Computed values

crystal; symmetry; functional; dimensionless spin-fluctuation-mediated repulsion μₛ
Pd3WTa4Se; P4/nmm; LDA; 0.05
Be3Pt2Sc; P6/mmm; LDA; 0.15